monoclinic HfO2, lanthanum-tungsten pair (LaHf–WHf), charge +2, spin 1/2, about C1 symmetry, nucleus: W with 7 O at 1.83 to 2.23 Å, part of the defect, 4.6 Å from the atom with the most spin by HSE06 (remark: transition-metal guests' couplings missed their lab check; the PAW potential made test molecules' isotropic parts too large; the isotropic part lacks core polarization; in a test radical the isotropic part was over 25% off the all-electron value) → principal ¹⁸³W hyperfine value (smallest in size) -0.07 MHz, principal ¹⁸³W hyperfine value (middle in size) -0.16 MHz, principal ¹⁸³W hyperfine value (largest in size) -0.20 MHz